Computed values

Mg2TlAl intermetallic (F-43m) by MS2 => ΔE_f 0.11 eV per atom
D023-ZrGa3 (I4/mmm) by DFT (PBEsol) => ΔE_f -0.55 eV per atom
InGaAl2O6 (R32), R32 order with 0% unlike pairs by SevenNet-0 (machine-learned potential) => ΔE_f -2.33 eV per atom
SnZnGe2N4 (Cm) by DFT (LDA) => ΔE_f -0.18 eV per atom
sodium metabismuthate (NaBiO3) (R-3c) by SevenNet-0 (machine-learned potential) => ΔE_f -1.13 eV per atom
YAlN2 (P3m1) by DFT (PBEsol) => ΔE_f -1.40 eV per atom
Cd3SeTe2 (I-4m2) by MACE-MPA-0 (machine-learned potential) => ΔE_f -0.53 eV per atom
HfTaNb2N4 (hafnium tantalum niobium nitride) (R-3m) by DFT (PBEsol) => ΔE_f -1.38 eV per atom
W3Pt intermetallic (Pm-3m) by DFT (PBE) (remark: doubtful: it includes the strain energy of another functional's geometry) => ΔE_f 0.01 eV per atom
Mo4S3Se2Te3 (P3m1) by PBE+D3(BJ) => ΔE_f -0.60 eV per atom
Ti3NbSi2Ge2 (Pmmm) by DFT (PBEsol) => ΔE_f -0.51 eV per atom
NbSi5C6 (P3m1) by DFT (PBEsol) (remark: doubtful: it includes the strain energy of another functional's geometry) => ΔE_f -0.10 eV per atom